Ge3N8Zr3 [R3], +2.4% biaxial strain parallel to (0001), zero out-of-plane strain / GGA-PBE / mean nearest-neighbour (NN) spacing: 1.940 Å / d_min(N–first shell): 1.876 Å / maximum first-shell bond length around nitrogen: 2.113 Å
AlCl6Cs2Na [Fm-3m], -3% biaxial strain parallel to (001), zero out-of-plane strain / GGA-PBEsol / mean nearest-neighbour (NN) spacing: 2.586 Å / d_min(Cl–first shell): 2.304 Å / maximum first-shell bond length around chlorine: 2.339 Å
CdO7Zn6 [R3m], constrained to the MgZn6O7 lattice / GGA-PBEsol / mean nearest-neighbour (NN) spacing: 1.949 Å / average nearest-neighbor distance at the 4-coordinate Cd site: 2.128 Å
ordered NiSe0.5Te0.5 [P-3m1], constrained to the Cr2SeTe lattice / GGA-PBE / mean nearest-neighbour (NN) spacing: 2.515 Å / mean first-shell distance ⟨R⟩ for the Ni site: 2.823 Å
C3GeSi3Sn [Pm], -2.4% biaxial strain parallel to (010), zero out-of-plane strain / DFT-LDA / mean nearest-neighbour (NN) spacing: 1.937 Å / d_min(Ge–first shell): 2.237 Å / maximum first-shell bond length around germanium: 2.266 Å
BaPbSn2O6 [P4/mmm], +3.6% shear strain between [110] and [001] / GGA-PBEsol / mean nearest-neighbour (NN) spacing: 2.205 Å / d_min(Pb–first shell): 2.831 Å / maximum first-shell bond length around lead: 2.931 Å
Ag2CuIn [P3m1], [11-20], [0001] shear strain component = +2.25% / r2SCAN meta-GGA / mean nearest-neighbour (NN) spacing: 2.725 Å / d_min(In–first shell): 2.732 Å / maximum first-shell bond length around indium: 3.044 Å
BN, sheet, ε_biax = +2.4% in plane / GGA-PBEsol / mean nearest-neighbour (NN) spacing: 1.480 Å / height difference Δz between the highest and lowest atoms: 0.000 Å / d_min(N–first shell): 1.480 Å / maximum first-shell bond length around nitrogen: 1.480 Å